{"formula": "a free-standing (101) film of 8 cation layers cut from polar orthorhombic (Pca21) HfO2", "case": "polar axis c, with 1 × (OH⁻ added on the positive face and H⁺ added on the negative face) per 36 Å² cell", "xc": "r2SCAN+rVV10", "remark": "not checked against measurements; the bare film is only metastable; sensitive to the arrangement of H", "change in ionisation energy from the bare film (from the bulk band edge, mean of both faces) [eV]": -0.52}